Computed values

GGA-PBEsol gives ordered Sn0.4Ge0.2Si0.4 in R-3m, No. 166 a lowest optical phonon at the zone centre (negative if imaginary) of 29.35 cm⁻¹. r2SCAN meta-GGA gives Sr2MnO4 in I4/mmm, No. 139 (remark: not the ground state) a lowest optical phonon at the zone centre (negative if imaginary) of 131.8 cm⁻¹. r²SCAN+D3(BJ) gives LiYCl4 in C2/m, No. 12 a lowest optical phonon at the zone centre (negative if imaginary) of 71.08 cm⁻¹. r2SCAN meta-GGA predicts that In4Al3P4Bi3 in R3m, No. 160 has a lowest optical phonon at the zone centre (negative if imaginary) of 20.11 cm⁻¹. WC predicts that ScPtAs in F-43m, No. 216 has a lowest optical phonon at the zone centre (negative if imaginary) of 159.2 cm⁻¹. GGA-PBEsol predicts that HfTaCu in I4mm, No. 107 has a lowest optical phonon at the zone centre (negative if imaginary) of 116.0 cm⁻¹. HSE06 hybrid DFT predicts that TaNi2 in Cmmm, No. 65 (keeping the TaRh2 lattice) has a lowest optical phonon at the zone centre (negative if imaginary) of -105.2 cm⁻¹. PET-OMat-S (machine-learned potential) gives Lu6TeS12 in R-3, No. 148 a lowest optical phonon at the zone centre (negative if imaginary) of 56.43 cm⁻¹. r2SCAN meta-GGA predicts that hexagonal gallium nitride has a lowest optical phonon at the zone centre (negative if imaginary) of 142.6 cm⁻¹, a mean lattice thermal conductivity at 300 K of 230.2 W/(m K), a lattice thermal conductivity across the c axis at 300 K of 231.4 W/(m K), a lattice thermal conductivity along the c axis at 300 K of 227.9 W/(m K) and a mean lattice thermal conductivity at 300 K with a single isotope of each element of 316.9 W/(m K). Measurements on it find a thermal conductivity of 2 W/(cm K) (300 K), a thermal conductivity of 2 W/(cm K), or 200 W/(m K) (single crystal, 1e+18 carriers per cm³, in the basal plane, 298 K, n-type, laser flash) and a thermal conductivity of 200 W/(m K) (along c). GGA-PBEsol predicts that L12 Pd3Sn (+2.4% (001) biaxial strain) has a lowest optical phonon at the zone centre (negative if imaginary) of 95.12 cm⁻¹. r²SCAN+D3(BJ) predicts that SnO2 in Ibam has a lowest optical phonon at the zone centre (negative if imaginary) of -97.32 cm⁻¹, a mean electronic relative permittivity of 3.408 and a long-wavelength refractive index (mean over directions) of 1.846. Experiment gives SnO2 (P42/mnm) a refractive index of 2 (mean index). Experiment gives SnO2 (rutile, P42/mnm) an electronic permittivity of 4. r2SCAN meta-GGA predicts that silicon-III (+1.5% biaxial strain in (110), no Poisson relaxation) (remark: doubtful: differences from other cells or methods may come from unequal k-meshes, smearings or other settings) has a lowest optical phonon at the zone centre (negative if imaginary) of 175.7 cm⁻¹. r2SCAN meta-GGA gives Pd2Mg3 in P-3m1, No. 164 a lowest optical phonon at the zone centre (negative if imaginary) of 112.5 cm⁻¹. PET-OMat-S (machine-learned potential) predicts that D022 VNi3 (+3.38% shear, axes [100] and [001]) has a lowest optical phonon at the zone centre (negative if imaginary) of 197.9 cm⁻¹. MACE-MPA-0 (machine-learned potential) gives Nb2Ni4Al3Ge3 in I4/mmm, No. 139 (external pressure of 5 GPa) a lowest optical phonon at the zone centre (negative if imaginary) of 76.15 cm⁻¹. PET-MAD-S 1.6 (machine-learned potential) gives Ru2ZnP in P4/mmm, No. 123 a lowest optical phonon at the zone centre (negative if imaginary) of 97.17 cm⁻¹. r2SCAN meta-GGA predicts that Ge6SiC in P3m1, No. 156 has a lowest optical phonon at the zone centre (negative if imaginary) of 56.43 cm⁻¹. r2SCAN meta-GGA gives HfSi2GeS8 in Cmm2, No. 35 a lowest optical phonon at the zone centre (negative if imaginary) of -162.8 cm⁻¹. GGA-PBEsol predicts that La2AuCu in Fm-3m, No. 225 has a lowest optical phonon at the zone centre (negative if imaginary) of 58.14 cm⁻¹. HSE06+D3(BJ) predicts that dehydroxylated pyrophyllite (Al2Si4O11) (+0.75% (001) biaxial strain) has a lowest optical phonon at the zone centre (negative if imaginary) of 92.58 cm⁻¹. GGA-PBEsol gives Rb2NaInI4 in P2/m, No. 10 (+0.75% (100) biaxial strain) a lowest optical phonon at the zone centre (negative if imaginary) of 22.28 cm⁻¹, a mean electronic relative permittivity of 3.756 and a long-wavelength refractive index (mean over directions) of 1.938. r2SCAN meta-GGA predicts that manganese disilicide in Fm-3m, No. 225 has a lowest optical phonon at the zone centre (negative if imaginary) of 285.7 cm⁻¹. GFN1-xTB (tight binding) predicts that ordered Sn0.1Si0.3Ge0.6 in Cm, No. 8 (external pressure of 2 GPa) has a lowest optical phonon at the zone centre (negative if imaginary) of 24.31 cm⁻¹. rev-vdW-DF2 gives Zr2N in I4_1/amd, No. 141 (+4.5% (001) biaxial strain) a lowest optical phonon at the zone centre (negative if imaginary) of 159.8 cm⁻¹.